When gallium vacancy near the heterointerface of pseudomorphic Al0.5Ga0.5N grown on GaN(0001) (1.6 Å into the Al0.5Ga0.5N from interface 1, the Ga face, (0001), of GaN against Al0.5Ga0.5N, at a site bonded to 4 N) is calculated with HSE06 (remark: one site in one model; the defect moves or rebonds away from this site; this method missed its lab check), the a_iso (14N, atom with the most spin, q = +2) is 54.3 MHz.

We ran HSE06 on O-site N near the a-Al2O3/a-InGaZnO4 interface (6.6 Å into the amorphous InGaZnO4 from interface 2, at a site bonded to 2 Ga + 1 In + 1 Zn) (remark: one site in one model; its depth differs with its charge; this method missed its lab check) and found that its a_iso (14N, atom with the most spin, q = +2) is 31.0 MHz.

When an N dangling bond (backed by two Ga and one Al) with added F near the interface of Si3N4 on the polar faces of Al0.25Ga0.75N (1.1 Å into the Al0.25Ga0.75N from interface 2, the N face, (000-1), of Al0.25Ga0.75N against Si3N4) is calculated with HSE06 (remark: one site in one model; the passivant doesn't stay bonded at the defect; the defect moves or rebonds away from this site; its depth differs with its charge; this method missed its lab check), the a_iso (14N, atom with the most spin, q = -1) is 27.0 MHz.

When a near-interface Ga vacancy, SiO2 on (1-100) GaN (1.5 Å into the GaN from interface 2, at a site bonded to 4 N) is calculated with HSE06 (remark: one site in one model; this method missed its lab check), the a_iso (14N, atom with the most spin, q = -2) is 36.6 MHz.

When interstitial O near the interface of Al2O3 on Al0.25Ga0.75N(0001) (5.9 Å into the Al0.25Ga0.75N from interface 1, the Ga face, (0001), of Al0.25Ga0.75N against Al2O3, bonded to 1 Al + 3 Ga at charge +2, bonded to 1 Al + 2 Ga at charge -2) is calculated with HSE06 (remark: one site in one model; the defect moves or rebonds away from this site; this method missed its lab check), the a_iso (14N, atom with the most spin, q = +1) is 30.2 MHz.

When O-deficient site (V_O) with added N close to the a-HfO2/a-Al2O3 interface (0.1 Å into the amorphous Al2O3 from interface 1) is calculated with HSE06 (remark: one site in one model; this method missed its lab check), the a_iso (14N, atom with the most spin, q = 0) is 24.8 MHz.

We ran HSE06 on O-deficient site (V_O) with added N close to the a-Al2O3/a-InGa3Zn2O8 interface (0.7 Å into the amorphous Al2O3 from interface 1) (remark: one site in one model; this method missed its lab check) and found that its a_iso (14N, atom with the most spin, q = +4) is 46.4 MHz.

When N_O near the SiO2/Al0.25Ga0.75N polar-face interfaces (2.1 Å into the amorphous SiO2 from interface 2, the N face, (000-1), of Al0.25Ga0.75N against SiO2, at a site bonded to 1 Ga + 1 Si) is calculated with HSE06 (remark: one site in one model; this method missed its lab check), the a_iso (14N, atom with the most spin, q = 0) is 26.1 MHz.